First-principles data

| Crystal | Space group | Case | Method | Remark | Result |
|---|---|---|---|---|---|
| Hg₃AsS₄Br | P6₃mc, no. 186 | substitutional indium impurity at the mercury site (In_Hg), 1 out of 12 | SOGGA | doubtful | net spin magnetic moment per cell 0.109 μ_B; maximum spin magnetic moment on a single atom 0.030 μ_B |
| MgC₂ (magnesium acetylide) | P4₂/mnm, no. 136 | substitutional chlorine impurity at the magnesium site (Cl_Mg), 1 out of 16 | rev-vdW-DF2 | - | net spin magnetic moment per cell 0.998 μ_B; maximum spin magnetic moment on a single atom 0.309 μ_B |
| ZnSiO₃ (zinc metasilicate) | R3m, no. 160 | substitutional gallium impurity at the zinc site (Ga_Zn), 1 out of 7 | GGA-PBEsol | - | net spin magnetic moment per cell 1 μ_B; maximum spin magnetic moment on a single atom 0.048 μ_B |
| Ca₂MnBr₆ | - | substitutional tellurium impurity at the bromine site (Te_Br) (next to 2 Ca and 1 Mn) in a sheet, 1 out of 18 | PBEsol+U | - | net spin magnetic moment per cell 14 μ_B; maximum spin magnetic moment on a single atom 4.623 μ_B |
| In₂S₃ (indium sulfide) | - | substitutional chlorine impurity at the sulfur site (Cl_S) (site 3 of 3) in a sheet, 1 out of 12 | r2SCAN+D4 | doubtful | net spin magnetic moment per cell 0.330 μ_B; maximum spin magnetic moment on a single atom 0.069 μ_B |
| HgZn₃S₃Se | P3m1, no. 156 | substitutional silver impurity at the mercury site (Ag_Hg) (next to 4 S), 12.5% Ag doping | r2SCAN meta-GGA | doubtful: the moment doesn't fit the electron count, so bands are partly filled on this k-mesh | net spin magnetic moment per cell 0.556 μ_B; maximum spin magnetic moment on a single atom 0.087 μ_B |
| Rb2CN2 | C2/m | B substituting for C, 1 in 7 | r2SCAN+rVV10 | - | net spin magnetic moment per cell 1 μ_B; maximum spin magnetic moment on a single atom 0.278 μ_B |
| thortveitite (scandium disilicate) | - | substitutional niobium impurity at the scandium site (Nb_Sc), 1 out of 6 | r2SCAN+rVV10 | - | net spin magnetic moment per cell 2 μ_B; maximum spin magnetic moment on a single atom 1.179 μ_B |
| 2H-YCuO₂ | - | substitutional ruthenium impurity at the yttrium site (Ru_Y), 1 out of 8 | GGA-PBEsol | - | net spin magnetic moment per cell 1 μ_B; maximum spin magnetic moment on a single atom 0.670 μ_B |
| ordered Cd₀.₂₅Hg₀.₇₅Se | I4̄2m, no. 121 | substitutional arsenic impurity at the selenium site (As_Se), 1 out of 16 | HSE06 hybrid DFT | doubtful | net spin magnetic moment per cell 0.999 μ_B; maximum spin magnetic moment on a single atom 0.191 μ_B |
| Ba₂SrO₃ | Fddd, no. 70 | substitutional nitrogen impurity at the oxygen site (N_O) (site 1 of 2), 1 out of 12 | r2SCAN meta-GGA | - | net spin magnetic moment per cell 1 μ_B |
| RuAl₂ | I4/mmm, no. 139 | substitutional niobium impurity at the aluminum site (Nb_Al), 1 out of 18 | DFT-LDA | doubtful | net spin magnetic moment per cell 0.248 μ_B; maximum spin magnetic moment on a single atom 0.058 μ_B |
| CeRhIn₅ | P4/mmm, no. 123 | substitutional cobalt impurity at the rhodium site (Co_Rh), 1 out of 4 | GGA-PBEsol | - | net spin magnetic moment per cell 2.777 μ_B; maximum spin magnetic moment on a single atom 0.572 μ_B; density of states N(E) averaged over approximately E_F ± 0.4 eV 1.203 states/eV per atom; spin polarization around the Fermi energy 37.93 % |
| Zn₂₅Fe₂Se₂₇ | R3m, no. 160 | far configuration | r2SCAN meta-GGA | - | net spin magnetic moment per cell 8 μ_B; maximum spin magnetic moment on a single atom 3.445 μ_B |
| Pb2ZrTiO6 | Cm | N substituting for O (next to 2 Zr), 1 in 18 | r2SCAN+rVV10 | - | net spin magnetic moment per cell 1 μ_B; maximum spin magnetic moment on a single atom 0.683 μ_B |
| CsYCdBr₆ | P312, no. 149 | neutral interstitial cesium (Csᵢ), 27-atom simulation cell | GGA-PBEsol | - | net spin magnetic moment per cell 1 μ_B; maximum spin magnetic moment on a single atom 0.384 μ_B |
| K₃BiAs₆Se₁₂ | P3̄, no. 147 | neutral arsenic vacancy (V_As), 44-atom simulation cell | r2SCAN meta-GGA | - | net spin magnetic moment per cell 1 μ_B; maximum spin magnetic moment on a single atom 0.270 μ_B |
| beta-magnesium molybdate | - | substitutional zirconium impurity at the molybdenum site (Zr_Mo) (site 1 of 2), 1 out of 4 | AM05 | - | net spin magnetic moment per cell 2 μ_B; maximum spin magnetic moment on a single atom 0.602 μ_B |
| Cd4HgSe2Te3 | Cm | Bi substituting for Te (site 2 of 3), 1 in 9 | HSE06 hybrid DFT | doubtful | net spin magnetic moment per cell 0.000 μ_B; maximum spin magnetic moment on a single atom 0.000 μ_B |
| RbEuS₂ | R3̄m, no. 166 | substitutional phosphorus impurity at the sulfur site (P_S), 1 out of 14 | HISS | - | net spin magnetic moment per cell 41 μ_B; maximum spin magnetic moment on a single atom 6.083 μ_B |
| V₂Te₉ | C2/c, no. 15 | neutral fluorine interstitial (Fᵢ), 44-atom simulation cell | AK13 | doubtful: the cells may be in different spin or electronic states, so their differences needn't come from the stated change | net spin magnetic moment per cell 7 μ_B; maximum spin magnetic moment on a single atom 2.006 μ_B |
| K₂CaCdSb₂ | P4̄m2, no. 115 | substitutional bismuth impurity at the cadmium site (Bi_Cd), 1 out of 4 | r2SCAN meta-GGA | doubtful: the moment doesn't fit the electron count, so bands are partly filled on this k-mesh | net spin magnetic moment per cell 0.704 μ_B; maximum spin magnetic moment on a single atom 0.227 μ_B |
| Rb2LiCrBr6 | P-3m1 | Ba substituting for Rb, 1 in 6 | GGA-PBEsol | - | net spin magnetic moment per cell 10 μ_B; maximum spin magnetic moment on a single atom 3.109 μ_B |
| vysotskite (palladium sulfide) | - | substitutional sodium impurity at the palladium site (Na_Pd) (site 1 of 3), 6.25% Na doping | r2SCAN+D3(BJ) | - | net spin magnetic moment per cell 1.074 μ_B; maximum spin magnetic moment on a single atom 0.127 μ_B |